Formula; Space group; System; Theory; Remark; net atomic charge of Cr from Bader analysis, defect charge state 0 [e]; net atomic charge of Cr from Bader analysis, defect charge state -1 [e]
2H-MoTe2; P63/mmc; Cr on Mo's site; r²SCAN+rVV10; this charge state isn't settled; 0.87; 0.86